Within PBE, Sr2LuIn (Fm-3m) is found to have an average volume per atom of 35.9 Å³/atom.
TiCrN₂ (P-3m1) was studied in PBEsol, where its average volume per atom equals 8.9 Å³/atom.
Within PBEsol, MnCoPtNi (Pmmm) is found to have an average volume per atom of 11.9 Å³/atom.
Within PET-OMAD-S (machine-learned potential), ordered AlP₀.₂₅As₀.₅Sb₀.₂₅ (Cm) is found to have an average volume per atom of 23.6 Å³/atom.
Within PET-MAD-S 1.6 (machine-learned potential), Tl2ClBr (Amm2) is found to have an average volume per atom of 32.8 Å³/atom.
CoCuTe₃ (C2/m) was studied in rev-vdW-DF2, where its average volume per atom equals 22.0 Å³/atom.
La₂YAl₃O₉ (Cmmm) was studied in PET-OMat-S (machine-learned potential), where its average volume per atom equals 10.8 Å³/atom.
Within bond-order (force field), Cd3SeTe2 (I-4m2) (at 3 GPa) is found to have an average volume per atom of 29.6 Å³/atom.
Sn₃Si₄Ge₇ (R3m) (-0.8% biaxial strain in the (0001) plane) was studied in PBE, where its average volume per atom equals 24.9 Å³/atom.
Within GFN1-xTB (tight binding), CSi2N4 (P21/m) (-1% uniaxial strain along [010]) is found to have an average volume per atom of 9.3 Å³/atom.
Ru₇Rh (Amm2) was studied in r2SCAN, where its average volume per atom equals 13.6 Å³/atom.
HfNb3Si4 (Pm) was studied in LDA, where its average volume per atom equals 15.2 Å³/atom.
Ba₃ZrSn₂O₉ (P-3m1) was studied in r2SCAN, where its average volume per atom equals 14.3 Å³/atom.
Within rVV10, Bi₅SbSe₃Te₃ (P3m1) is found to have an average volume per atom of 33.2 Å³/atom.
Within r2SCAN, Ga₃Al₃As₅Sb (P3m1) (+2% biaxial strain in the (0001) plane) is found to have an average volume per atom of 24.5 Å³/atom.
Within PET-MAD-S 1.6 (machine-learned potential), ordered Zr₀.₅Ti₀.₅H (Pm) (-1.5% biaxial strain in the (001) plane) is found to have an average volume per atom of 11.3 Å³/atom.